First-principles data

Formula, Symmetry, System, Method, Work function [eV]
HoPdAs, Pnma, "(001) surface, ending in Pd over As", r2SCAN meta-GGA, 3.9
TaFeRu2, Fm-3m, "(111) surface, ending in half a plane of Fe over Ru", r2SCAN meta-GGA, 4.2
magnesium manganese indium selenide (MgMnIn₄Se₈), #160, "(101̄1) surface, top layer a half layer of In, then Mg", r2SCAN+rVV10, 5.3
lanthanum tin oxide (La₅Sn₃O), #140, "(101) surface, top layer La, then SnO", r2SCAN meta-GGA, 2.7
TiW3, Immm, "(112) surface, ending in TiW3 over TiW3", r2SCAN meta-GGA, 4.8
calcium silver antimonide (CaAg₄Sb₂), #166, "(0001) surface, top layer Ag, then Ag and Sb", r2SCAN meta-GGA, 3.6
La-Mg-Ga compound La₆Mg₅Ga, #65, "(001) surface, top layer 3 Mg, then 3 La", r2SCAN meta-GGA, 3.4
Ta2PtS6, C2/m, "(20-1) surface, ending in S over 2 S", r2SCAN+rVV10, 5.7